Crystal, Case, Functional, Remark, Shortest bond from adsorbate W to surface Pt [Å], Shortest bond from adsorbate Cl to surface Pt [Å], Largest change in W-Cl bond length on adsorption [Å]
WCl5(ads) on clean Pt(111), "not dissociated, surface concentration 0.94E14 cm-2", r2SCAN+rVV10, the program warned about an electronic state, 2.52, 2.39, 0.297